Calculated properties

BiLa₃O₆ (space group R3̄, No. 148)
functional: r2SCAN meta-GGA
mean atomic volume: 18.1 Å³ per atom

Cd₂MgTe₃ (space group Imm2, No. 44), temperature: 300
functional: HSE06 hybrid DFT
HSE06 lattice thermal conductivity κ_lat in the c direction at 300 K from the phonon Boltzmann equation: 5.38 W/(m·K)

Ba₂Cu₂S₅Zr (space group C2/m, No. 12)
functional: HSE06 hybrid DFT
net spin moment: 0.00 Bohr magnetons per atom

MgO₁₂V₅ (space group P1, No. 1)
functional: r2SCAN+U
compression modulus: 69 GPa

Mg2Si2AsP3 (space group C2)
functional: HSE06 hybrid DFT
theoretical lowest direct bandgap: 1.93 eV
theoretical band-gap energy (incl. SOC): 1.92 eV

TiGeSb (space group P4/nmm)
functional: Ziman's formula (on r2SCAN's electron-phonon coupling, with PBEsol's spin-orbit correction)
phonon-limited TCR at 300 K (r2SCAN, including any SOC correction): 0.375 % per K

Pb₃Pu (space group Pm3̄m, No. 221)
functional: r2SCAN meta-GGA
theoretical bandgap: 0.00 eV

Ca₃Ge₂P₄ (space group P2₁/c, No. 14)
functional: r2SCAN+rVV10
static dielectric constant ε_0: 15.5